First-principles data

| compound | space group | system | method | remark | result |
|---|---|---|---|---|---|
| bixbyite indium oxide | Ia3̄ | In-site Cu (Cu_{In}), charge 0, spin 1, on the In site with 6 O at a mean 2.18 Å, about S6 symmetry, nucleus: In with 6 O at 2.13 to 2.24 Å, 3.81 Å from the atom with the most spin, mean of 6 alike | PBEsol on HSE06 geometries | the sign means little, as η is near 1 | NQCC of ¹¹⁵In 111 MHz |
| InGaZnO₄ (IGZO) | P2/m | defect pair of O-site N and Zn-site Li (N_{O}–Li_{Zn}), Ga and Zn ordered in rows, charge +3, spin 1/2, on the O site with 2 Ga and 2 Zn at a mean 1.99 Å, about C1 symmetry, nucleus: In with 6 O at 2.08 to 2.24 Å, 3.05 Å from the atom with the most spin | HSE06 hybrid DFT | - | NQCC of ¹¹⁵In 155 MHz; ηQ 0.64; Voronoi spin population of the atom 0.004 electrons; s-orbital spin population in the atom's PAW sphere 0.001 electrons; p-orbital spin population in the atom's PAW sphere 0.002 electrons; d-projected spin magnetization within the atom's PAW sphere 0.002 electrons |